Calculated properties

Task: estimate the r2SCAN meta-GGA result for wurtzite BN(11-20) (slab thickness = 6.4 Å) (remark: doubtful: it includes the strain energy of another functional's geometry).
Answer: E_surf 2.42 J/m^2

Q: What does GGA-PBE give for the (100) surface of PtNiAl2 (space group P21) (9.5 Å film) (remark: doubtful: it includes the strain energy of another functional's geometry)?
A: The E_surf is 1.51 J/m^2.

Task: estimate the r²SCAN+rVV10 result for the (11-20) surface of CoNi (space group R-3m) (3.7 Å film) (remark: doubtful: it includes the strain energy of another functional's geometry).
Answer: E_surf 2.79 J/m^2

Task: estimate the PET-MAD-S 1.6 (machine-learned potential) result for the (11-20) surface of Ga2SiTe (space group P3m1) (6.2 Å film).
Answer: E_surf 0.64 J/m^2

Q: What does GGA-PBE give for NiB(001) (space group Cmcm, #63) (slab thickness = 5.9 Å) (remark: doubtful: it includes the strain energy of another functional's geometry)?
A: The E_surf is 2.60 J/m^2.

Task: estimate the PET-OMAD-S (machine-learned potential) result for the (100) surface of InBi (space group P4/nmm) (14.7 Å film).
Answer: E_surf 0.45 J/m^2

Task: estimate the RPBE result for IrCoAl2(110) (space group Fm-3m, #225) (slab thickness = 4.1 Å) (remark: doubtful: it includes the strain energy of another functional's geometry).
Answer: E_surf 2.14 J/m^2

Task: estimate the GGA-PBEsol result for the (010) surface of Ga3AlN3P (space group Cm) (6.7 Å film).
Answer: E_surf 0.92 J/m^2

Task: estimate the PBE+D3(BJ) result for wurtzite AlP(10-10) (space group P63mc, #186) (slab thickness = 6.7 Å) (remark: doubtful: it includes the strain energy of another functional's geometry).
Answer: E_surf 1.05 J/m^2

Task: estimate the GGA-PBE result for MgHg2(100) (space group I4/mmm, #139) (slab thickness = 5.9 Å).
Answer: E_surf 0.46 J/m^2

Q: What does DFT-LDA give for BAlAsBi(11-20) (space group R3m, #160) (slab thickness = 5.9 Å)?
A: The E_surf is 0.75 J/m^2.

Q: What does GGA-PBE give for the (11-20) surface of MnCoPb (space group P63/mmc) (6.7 Å film)?
A: The E_surf is 0.91 J/m^2.

Q: What does vdW-DF-cx give for ordered TiSe0.5S0.5(11-20) (space group P-6m2, #187) (slab thickness = 8.2 Å) (remark: doubtful: it includes the strain energy of another functional's geometry)?
A: The E_surf is 1.50 J/m^2.

Task: estimate the DFT-LDA result for rhombohedral GeSe(11-20) (slab thickness = 15.7 Å) (remark: doubtful: it includes the strain energy of another functional's geometry).
Answer: E_surf 0.48 J/m^2

Q: What does PET-OMAD-S (machine-learned potential) give for the (11-20) surface of CdHgSSe (space group R3m) (4.3 Å film)?
A: The E_surf is 0.23 J/m^2.

Task: estimate the PW91 result for Pb4SnSe4Te(11-20) (space group R3m, #160) (slab thickness = 4.3 Å) (remark: doubtful: it includes the strain energy of another functional's geometry).
Answer: E_surf 0.18 J/m^2

Q: What does r2SCAN meta-GGA give for PtPdGeSi(001) (space group P21/m, #11) (slab thickness = 12.2 Å) (remark: doubtful: it includes the strain energy of another functional's geometry)?
A: The E_surf is 1.11 J/m^2.

Task: estimate the r2SCAN meta-GGA result for the (11-20) surface of TiTaCN (space group R3m) (7.7 Å film).
Answer: E_surf 3.22 J/m^2

Task: estimate the GGA-PBEsol result for orthorhombic PtSi(001) (slab thickness = 6.0 Å) (remark: doubtful: it includes the strain energy of another functional's geometry).
Answer: E_surf 1.67 J/m^2

Q: What does WC give for W(110) (space group Im-3m, #229) (slab thickness = 20.1 Å) (remark: doubtful: it includes the strain energy of another functional's geometry)?
A: The E_surf is 3.52 J/m^2.
Measurements on W (bcc, Im-3m) find a mean surface energy of 2.8 J/m².

Q: What does DFT-LDA give for the (010) surface of PtPdSi2 (space group Pmn21) (11.1 Å film)?
A: The E_surf is 1.89 J/m^2.

Task: estimate the PET-MAD-S 1.6 (machine-learned potential) result for Cd3SSeTe(010) (space group Imm2, #44) (slab thickness = 11.1 Å).
Answer: E_surf 0.34 J/m^2

Task: estimate the MACE-MPA-0 (machine-learned potential) result for the (001) surface of KSbS2 (space group C2/c) (14.8 Å film).
Answer: E_surf 0.12 J/m^2

Q: What does PET-MAD-S 1.6 (machine-learned potential) give for AgIn(11-20) (space group P-6m2, #187) (slab thickness = 11.1 Å)?
A: The E_surf is 0.51 J/m^2.

Q: What does GGA-PBE give for rock-salt TiN(110) (space group Fm-3m, #225) (slab thickness = 7.5 Å)?
A: The E_surf is 2.69 J/m^2.

Q: What does GGA-PBE give for ScVSi2(100) (space group Pmn21, #31) (slab thickness = 3.6 Å)?
A: The E_surf is 1.68 J/m^2.

Q: What does PET-OMat-S (machine-learned potential) give for the (100) surface of Ti2SiGe3 (space group C2) (6.5 Å film)?
A: The E_surf is 1.41 J/m^2.

Q: What does r²SCAN+rVV10 give for the (010) surface of TaVO5 (space group P21/m) (9.3 Å film) (remark: doubtful: it includes the strain energy of another functional's geometry)?
A: The E_surf is 0.95 J/m^2.

Task: estimate the GGA-PBEsol result for Hf2TiC3(110) (space group I4/mmm, #139) (slab thickness = 11.3 Å).
Answer: E_surf 1.85 J/m^2

Q: What does PET-OMat-S (machine-learned potential) give for FeNi6(100) (space group C2/m, #12) (slab thickness = 4.1 Å)?
A: The E_surf is 2.32 J/m^2.

Task: estimate the DFT-LDA result for V2C(10-10) (space group P-3m1, #164) (slab thickness = 12.4 Å) (remark: doubtful: it includes the strain energy of another functional's geometry).
Answer: E_surf 3.70 J/m^2

Q: What does r2SCAN meta-GGA give for the (11-20) surface of Ca2PI (space group R-3m) (17.2 Å film)?
A: The E_surf is 0.78 J/m^2.